DFT results

Within transition-state theory on HSE06-D3(BJ)//r2SCAN+rVV10, the reaction RuO4 → RuO4* (with its Ru=O added across a bond of the surface's Si, which opens) on a-SiO<sub>2</sub> substrate with 4.1 Si-CH<sub>3</sub> sites per square nanometre (surface cell area 1.45 nm², p = 10 Pa) (remark: r2SCAN+rVV10 missed its lab check on sticking probabilities; a lower, reacted state exists; may include the release of crowding strain; one patch of a glass that a learned potential made; the slab may have a lower form; with estimated vibrations) is found to have a log10 of the rate constant of the reaction from the adsorbed state in s⁻¹ (250 °C) of -8.6.
The reaction N-H* + Ru(tmm)(CO)3 → N-Ru(CO)3(tmm·H)* (Ru(tmm)(CO)3 = tricarbonyl(trimethylenemethane)ruthenium) at a full inhibitor layer of benzenethiol (bound by PhSH + NH2* → C6H5S* + NH3; 3.4 per nm²) on amorphous Si<sub>3</sub>N<sub>4</sub> surface with 4.3 NH<sub>2</sub> nm⁻² and 4.3 NH nm⁻² (surface cell area 1.16 nm², p = 10 Pa) was studied in transition-state theory on optB88-vdW//r2SCAN+rVV10 (remark: not checked against measurements; from a constrained structure, not a true saddle; its edge-sharing tetrahedra may be unusually reactive; one patch of a glass that a learned potential made; the slab has a lower form; with estimated vibrations), where its log10 of the rate constant of the reaction from the adsorbed state in s⁻¹ (250 °C) equals -24.1.
Within transition-state theory on HSE06-D3(BJ)//r2SCAN+rVV10, the reaction O-[C6H11]* + MoO2Cl2 → O-MoOCl2(O[C6H11])* at a full inhibitor layer of 3-hexyne (bound by hexyne + H* → C6H11*; 2.5 per nm²) on amorphous HfO2 with 6.7 OH per nm² (1.19 nm² cell, gas at 10 Pa) (remark: not checked against measurements; from a constrained structure, not a true saddle; one patch of a glass that a learned potential made; with estimated vibrations) is found to have a log10 of the rate constant of the reaction from the adsorbed state in s⁻¹ (400 °C) of -1.0.